Computed values

harmonic transition-state theory on r2SCAN+rVV10//rev-vdW-DF2 predicts that the reaction Mo(acac)3* → Mo(CH$_{3}$C(O)CC(CH$_{3}$)O)(acac)2* + H* on Mo(110) precovered with 6.8 NH per nm² (1.75 nm² cell, acac: acetylacetonate) (remark: the same calculation in rev-vdW-DF2 missed its lab check on clean surfaces' barriers; may be too fast, as any rise to the separated fragments isn't counted) has a log10 k$_{f}$(200 °C) in s⁻¹ of 9.4, a log10 k$_{f}$(300 °C) in s⁻¹ of 10.2, a log10 k$_{f}$(400 °C) in s⁻¹ of 10.7 and a decadic logarithm of the reactive sticking coefficient at 300 °C in the absence of blocking by the layer of 0.0.
harmonic transition-state theory on optB88-vdW//rev-vdW-DF2 gives Ni(C$_{2}$H$_{4}$)Cl(ads) → NiCl(ads) + C$_{2}$H$_{4}$(ads) on Ni(111) (remark: the same calculation in rev-vdW-DF2 missed its lab check on barriers) a log10 k$_{f}$(200 °C) in s⁻¹ of 7.1, a log10 k$_{f}$(300 °C) in s⁻¹ of 7.9, a log10 k$_{f}$(400 °C) in s⁻¹ of 8.5 and a lg(k$_{rev}$/s⁻¹) at 300 °C, site-normalised, unit coverages of 11.3.
harmonic transition-state theory on RPBE//rev-vdW-DF2 gives the reaction Al(C2H5)2Br* → Al(C2H5)2* + Br* on Al-terminated D023-ZrAl3(110) (remark: a reactant or product has no intact minimum) a log10 k$_{f}$(200 °C) in s⁻¹ of 11.8, a log10 k$_{f}$(300 °C) in s⁻¹ of 11.8, a log10 k$_{f}$(400 °C) in s⁻¹ of 11.9 and a base-10 logarithm of the reactive sticking coefficient at 300 °C of -1.7.
harmonic transition-state theory on rev-vdW-DF2 predicts that the reaction Ru(C2H5)Cp(CO)2* → Ru(cyclo[CCHCHCHCH])(C2H5)(CO)2* + H* on Ru(10-15) precovered with 8.9 O per nm² (supercell area of 1.69 nm²) (remark: this method missed its lab check on clean surfaces' barriers; the layer rearranges into a higher form than its reference, and a lower one may exist; the layer has a lower arrangement that the search missed; the search may have missed a lower arrangement of the layer; may be too fast, as any rise to the separated fragments isn't counted) has a log10 k$_{f}$(200 °C) in s⁻¹ of 7.5, a log10 k$_{f}$(300 °C) in s⁻¹ of 8.5 and a log10 k$_{f}$(400 °C) in s⁻¹ of 9.3.
harmonic transition-state theory on r2SCAN+rVV10//rev-vdW-DF2 predicts that the reaction Rh(Cp)* → Rh(cyclo[CCHCHCHCH])* + H* on Al/Rh-terminated RhAl(110) precovered with 3.0 Cl per nm² (1.01 nm² cell) (remark: the same calculation in rev-vdW-DF2 missed its lab check on clean surfaces' barriers) has a log10 k$_{f}$(200 °C) in s⁻¹ of -0.1, a log10 k$_{f}$(300 °C) in s⁻¹ of 2.1, a log10 k$_{f}$(400 °C) in s⁻¹ of 3.7 and a lg(k$_{rev}$/s⁻¹) at 300 °C, site-normalised, unit coverages of 3.5.
harmonic transition-state theory on r2SCAN+rVV10//rev-vdW-DF2 predicts that AlHCl(ads) → AlCl(ads) + H(ads) on Al-terminated NiAl(100) (remark: the same calculation in rev-vdW-DF2 missed its lab check on barriers) has a log10 k$_{f}$(200 °C) in s⁻¹ of 8.7, a log10 k$_{f}$(300 °C) in s⁻¹ of 9.5, a log10 k$_{f}$(400 °C) in s⁻¹ of 10.0 and a lg(k$_{rev}$/s⁻¹) at 300 °C, site-normalised, unit coverages of 7.1.
harmonic transition-state theory on r2SCAN+rVV10//rev-vdW-DF2 gives the reaction Rh(acac)(cod)* + H* → Rh(cod)* + Hacac* on Rh(211) (Hacac: acetylacetone (enol), acac: acetylacetonate, cod: 1,5-cyclooctadiene) (remark: the same calculation in rev-vdW-DF2 missed its lab check on barriers; a lower path, on which other bonds change too, may exist; the barrier may be far too high, as the path may not begin at the reactant's lowest pose; only an estimate, as no saddle converged; the slab's lower magnetic state isn't used) a log10 of the forward rate constant in site⁻¹ s⁻¹ at 200 °C and unit coverages of 4.2, a log10 of the forward rate constant in site⁻¹ s⁻¹ at 300 °C and unit coverages of 6.0, a log10 of the forward rate constant in site⁻¹ s⁻¹ at 400 °C and unit coverages of 7.2 and a lg(k$_{rev}$/s⁻¹) at 300 °C, site-normalised, unit coverages of 3.5.
harmonic transition-state theory on optB88-vdW//rev-vdW-DF2 predicts that the reaction Ir(MeCp)(chd)* → Ir(cyclo[CH2CHCHCHCHCH])(MeCp)* + H* on Ir(211) precovered with 5.5 H per nm² (1.82 nm² cell, chd: 1,3-cyclohexadiene) (remark: the same calculation in rev-vdW-DF2 missed its lab check on clean surfaces' barriers; an adsorbate's ring lies on the surface, and has nearly left its metal; may be too fast, as any rise to the separated fragments isn't counted) has a log10 k$_{f}$(200 °C) in s⁻¹ of 7.5, a log10 k$_{f}$(300 °C) in s⁻¹ of 8.5 and a log10 k$_{f}$(400 °C) in s⁻¹ of 9.1.
harmonic transition-state theory on rev-vdW-DF2 predicts that H loss from adsorbed AlH(CH$_{3}$)$_{2}$ to give Al(CH$_{3}$)$_{2}$* and H* on the Al/Co termination of CoAl(110) after preadsorption of 6.6 CO/nm² (supercell area of 0.91 nm²) (remark: this method missed its lab check on clean surfaces' barriers; only an estimate, as no saddle converged) has a log10 k$_{f}$(200 °C) in s⁻¹ of 10.8, a log10 k$_{f}$(300 °C) in s⁻¹ of 11.1, a log10 k$_{f}$(400 °C) in s⁻¹ of 11.3, a lg(k$_{rev}$/s⁻¹) at 300 °C, site-normalised, unit coverages of 8.3 and a decadic logarithm of the reactive sticking coefficient at 300 °C in the absence of blocking by the layer of 0.0.
harmonic transition-state theory on rev-vdW-DF2 gives the reaction Mo(CH3C(CH2)(CH3)N)((CH3)3CN)(N(CH3)2)2* → Mo((CH3)3CN)(N(CH3)2)2* + CH3C(CH2)(CH3)N* on Mo/N-terminated β-Mo2N(001) (remark: this method missed its lab check on barriers) a log10 k$_{f}$(200 °C) in s⁻¹ of 0.2, a log10 k$_{f}$(300 °C) in s⁻¹ of 2.4, a log10 k$_{f}$(400 °C) in s⁻¹ of 4.0 and a lg(k$_{rev}$/s⁻¹) at 300 °C, site-normalised, unit coverages of 1.0.
harmonic transition-state theory on RPBE//rev-vdW-DF2 predicts that the reaction Rh(CH2CHCH2)(CO)2* → Rh(CH2CHCH2)(CO)* + CO* on Si-terminated MnP-type RhSi(011) (axes b < a < c) precovered with 12.6 H per nm² (supercell area of 1.58 nm²) (remark: the layer rearranges into a higher form than its reference, and a lower one may exist; the surface itself rearranges; no saddle was found on the path; may be too fast, as any rise to the separated fragments isn't counted; the reactant is unbound in this method, so this means little) has a log10 k$_{f}$(200 °C) in s⁻¹ of 2.2, a log10 k$_{f}$(300 °C) in s⁻¹ of 4.2 and a log10 k$_{f}$(400 °C) in s⁻¹ of 5.6.
harmonic transition-state theory on rev-vdW-DF2 predicts that NH* + O* → OH* + N* on an Co/Si-terminated CoSi$_{2}$(110) slab (remark: this method missed its lab check on barriers) has a log10 of the forward rate constant in site⁻¹ s⁻¹ at 200 °C and unit coverages of -1.9, a log10 of the forward rate constant in site⁻¹ s⁻¹ at 300 °C and unit coverages of 0.9, a log10 of the forward rate constant in site⁻¹ s⁻¹ at 400 °C and unit coverages of 2.9 and a lg(k$_{rev}$/s⁻¹) at 300 °C, site-normalised, unit coverages of 13.1.
harmonic transition-state theory on optB88-vdW//rev-vdW-DF2 predicts that the reaction Hf(NH2)Cp2Cl* → Hf(HCl)Cp2(NH)* on Hf/N-terminated HfN(100) (remark: the same calculation in rev-vdW-DF2 missed its lab check on barriers; the barrier may be far too high, as the path may not begin at the reactant's lowest pose; the path's real top is probably higher; probably too high; only an estimate, as no saddle converged; a reactant or product has no intact minimum) has a log10 k$_{f}$(200 °C) in s⁻¹ of -27.0, a log10 k$_{f}$(300 °C) in s⁻¹ of -19.6 and a log10 k$_{f}$(400 °C) in s⁻¹ of -14.3.
harmonic transition-state theory on rev-vdW-DF2 predicts that the reaction Ru(dmbd)(CO)3* → Ru(CO)3* + dmbd* on Al-terminated RuAl(100) precovered with 22.3 Ru per nm² (1.61 nm² cell, dmbd: 2,3-dimethylbutadiene) (remark: this method missed its lab check on clean surfaces' barriers; an adsorbed state may be short-lived; it may split as it lands; the surface itself rearranges; the layer rearranges into a higher form than its reference, and a lower one may exist; the search may have missed a lower arrangement of the layer; no saddle was found on the path; may be too fast, as any rise to the separated fragments isn't counted) has a log10 k$_{f}$(200 °C) in s⁻¹ of 12.1, a log10 k$_{f}$(300 °C) in s⁻¹ of 12.4 and a log10 k$_{f}$(400 °C) in s⁻¹ of 12.5.
harmonic transition-state theory on RPBE//rev-vdW-DF2 predicts that CH$_{2}$NCH* dissociating to CH$_{2}$NC* + H* on Al/Cu-terminated η2-CuAl(001) (b < c < a) has a log10 k$_{f}$(200 °C) in s⁻¹ of -0.9, a log10 k$_{f}$(300 °C) in s⁻¹ of 1.7, a log10 k$_{f}$(400 °C) in s⁻¹ of 3.6 and a lg(k$_{rev}$/s⁻¹) at 300 °C, site-normalised, unit coverages of 8.1.
harmonic transition-state theory on rev-vdW-DF2 predicts that Al(C$_{2}$H$_{5}$)$_{3}$* → Al(C$_{2}$H$_{5}$)$_{2}$* + C$_{2}$H$_{5}$* on C$_{2}$H$_{5}$-precovered, Al-terminated θ-CuAl$_{2}$(001) (6.2 C$_{2}$H$_{5}$/nm²) (supercell area of 1.46 nm²) (remark: this method missed its lab check on clean surfaces' barriers; the surface itself rearranges; the layer has a lower arrangement that the search missed; the layer rearranges into a higher form than its reference, and a lower one may exist; may be too fast, as any rise to the separated fragments isn't counted) has a log10 k$_{f}$(200 °C) in s⁻¹ of -15.7, a log10 k$_{f}$(300 °C) in s⁻¹ of -11.5 and a log10 k$_{f}$(400 °C) in s⁻¹ of -8.5.
harmonic transition-state theory on RPBE//rev-vdW-DF2 predicts that H loss from adsorbed SiH$_{3}$Cl to give SiH$_{2}$Cl* and H* on the Co/Si termination of CoSi(100) after preadsorption of 3.4 CH$_{2}$CHCH$_{2}$/nm² (supercell area of 1.17 nm²) (remark: the layer rearranges into a higher form than its reference, and a lower one may exist; it may split as it lands; the reactant is unbound in this method, so this means little) has a log10 k$_{f}$(200 °C) in s⁻¹ of 11.4, a log10 k$_{f}$(300 °C) in s⁻¹ of 11.7 and a log10 k$_{f}$(400 °C) in s⁻¹ of 11.9.
harmonic transition-state theory on r2SCAN+rVV10//rev-vdW-DF2 gives the elementary step *CH$_{3}$NC → *CH$_{2}$NC + *H on the Si/Ti-terminated (131) facet of TiSi$_{2}$ (C54 structure, a < b < c) (remark: the same calculation in rev-vdW-DF2 missed its lab check on barriers) a log10 k$_{f}$(200 °C) in s⁻¹ of 4.4, a log10 k$_{f}$(300 °C) in s⁻¹ of 5.7, a log10 k$_{f}$(400 °C) in s⁻¹ of 6.7 and a lg(k$_{rev}$/s⁻¹) at 300 °C, site-normalised, unit coverages of 9.9.
harmonic transition-state theory on r2SCAN+rVV10//rev-vdW-DF2 predicts that CH$_{2}$CH* dissociation to CH$_{2}$* + CH* on Ni$_{2}$Al$_{3}$(10-11)-Al (remark: the same calculation in rev-vdW-DF2 missed its lab check on barriers) has a log10 k$_{f}$(200 °C) in s⁻¹ of 3.0, a log10 k$_{f}$(300 °C) in s⁻¹ of 4.9, a log10 k$_{f}$(400 °C) in s⁻¹ of 6.3 and a lg(k$_{rev}$/s⁻¹) at 300 °C, site-normalised, unit coverages of -7.0.
harmonic transition-state theory on r2SCAN+rVV10//rev-vdW-DF2 predicts that CHCC* → CH* + C2* on Si/Ti-terminated Ti$_{5}$Si$_{3}$(0001) (remark: the same calculation in rev-vdW-DF2 missed its lab check on barriers; run without spin, with rev-vdW-DF2's change with spin added; the program warned about an electronic state) has a log10 k$_{f}$(200 °C) in s⁻¹ of -2.5, a log10 k$_{f}$(300 °C) in s⁻¹ of 0.3 and a log10 k$_{f}$(400 °C) in s⁻¹ of 2.2.
harmonic transition-state theory on optB88-vdW//rev-vdW-DF2 gives the surface reaction NH$_{2}$* + O* → NH* + OH* on an Mo/Si-terminated tetragonal MoSi$_{2}$(110) slab (remark: the same calculation in rev-vdW-DF2 missed its lab check on barriers) a log10 of the forward rate constant in site⁻¹ s⁻¹ at 200 °C and unit coverages of 2.4, a log10 of the forward rate constant in site⁻¹ s⁻¹ at 300 °C and unit coverages of 4.2, a log10 of the forward rate constant in site⁻¹ s⁻¹ at 400 °C and unit coverages of 5.6 and a lg(k$_{rev}$/s⁻¹) at 300 °C, site-normalised, unit coverages of 5.2.
harmonic transition-state theory on RPBE//rev-vdW-DF2 predicts that the elementary step Pt(CH$_{2}$CHCH$_{2}$)* + O* → Pt(CH$_{2}$CCH$_{2}$)* + OH* on Pt(111) has a log10 of the forward rate constant in site⁻¹ s⁻¹ at 200 °C and unit coverages of -2.7, a log10 of the forward rate constant in site⁻¹ s⁻¹ at 300 °C and unit coverages of 0.0, a log10 of the forward rate constant in site⁻¹ s⁻¹ at 400 °C and unit coverages of 1.9 and a lg(k$_{rev}$/s⁻¹) at 300 °C, site-normalised, unit coverages of 3.2.